1. Ta segregated to the Σ3 (112)[1-10] coherent twin STGB in body-centred cubic Mo, replacing Mo, 2.74 solute atoms per nm²: DFT-r2SCAN (remark: the solute's site lies off the boundary plane) d_min(Ta-Mo) 2.76 Å, net Bader charge of the Ta solute atom 0.60 e, change in grain boundary normal expansion with respect to the clean boundary 0.03 Å